According to HSE06 on r2SCAN geometries, an O atom (bonded to 2 Ga and 1 Zn; 3.56 Å from the defect) at an O vacancy holding one H (charge +1; as H on metal; the missing O was bonded to 3 Ga; nearest metals Ga at 1.9 Å, Ga at 2.0 Å, Ga at 2.3 Å, Ga at 3.4 Å and Ga at 3.4 Å) in a-GaZnO (Ga:Zn = 5:1) (remark: such values missed their lab check; a learned potential made the glass) has a nuclear quadrupole coupling constant C_Q of ¹⁷O of 4.31 MHz.